r2SCAN meta-GGA predicts that orthorhombic Mg2Pd2Au7 (space group Immm, #71) has a g(E_F) of 0.25 per eV per atom.
r2SCAN meta-GGA predicts that monoclinic Ba2AuIn3 (space group Cm, #8) has a g(E_F) of 0.64 per eV per atom.
r2SCAN meta-GGA predicts that rhombohedral PuGa3 (space group R-3m, #166) has a g(E_F) of 0.58 per eV per atom.
r2SCAN meta-GGA gives cubic V3Ir4Al8 (space group Pm-3m, #221) a g(E_F) of 0.52 per eV per atom.